Simulation summary

At the PET-OMat-S (machine-learned potential) level, cobalt replacing rhodium (Co_Rh) in hexagonal intermetallic Mg₄IrRhSn₂ (P6̄m2, #187) (1 in 4) shows an energy of substitution of 1.35 eV.
According to rev-vdW-DF2, hafnium replacing lanthanum (Hf_La) (next to 1 Bi, 2 Ge and 3 Te) in monoclinic La₄GeBiTe₂ (P2/m, #10) (1 in 16) has an electronic DOS in a window of about ±0.4 eV centered on the Fermi energy of 0.347 states/eV per atom.
At the MS-PBEl level, triclinic CuClI (P1̄, #2) shows an electronic DOS in a window of about ±0.2 eV centered on the Fermi energy of 0.565 states/eV per atom.
According to r2SCAN+SOC, tetragonal intermetallic SrNiSn₃ (I4mm, #107) has an electronic DOS in a window of about ±0.4 eV centered on the Fermi energy of 0.334 states/eV per atom.